{"formula": "hydroxyl-covered anatase TiO₂(001) with a terminal OH density of 4.7 × 10¹⁴ cm⁻²", "case": "Cl atom (bonded to Zr) of intact adsorbed ZrCl4, θ = 0.78 nm⁻²", "xc": "r²SCAN+rVV10", "remark": "the real surface's full reconstruction is left out", "bond length Cl-Zr [Å]": 2.40, "height above the adsorbate-free surface's top heavy atom [Å]": 2.8}